{"formula": "CCr4P3", "sg": "C2", "case": "at 12 gigapascals", "xc": "PET-MAD-S 1.6 (machine-learned potential)", "V/N [Å³ per atom]": 10.3}